Compound  Symmetry  System  Method  Remark  Isotropic ⁶³Cu HFCC [MHz]  ⁶³Cu anisotropic hyperfine constant b (A∥ = a + 2b) [MHz]
hexagonal La2O3  P-3m1  Cu on La's site, charge +1, spin 1/2, about C1 symmetry, nucleus: Cu with 4 O at 1.84 to 1.88 Å and 2 La at 3.21 Å, part of the defect, 3.65 Å from the atom with the most spin  PBEsol on HSE06 geometries  transition-metal guests' couplings missed their lab check; a lower, rearranged state exists  -5.47  1.67